Calculated properties

r2SCAN gives Y substituting for Al in Al7BN8 (Cm, no. 8) (ordered compound, not a random alloy, Wyckoff site 4b, 4 × N at d_avg = 1.90 Å) an Y dopant offset from the lattice site at q = 0 of 0.19 Å.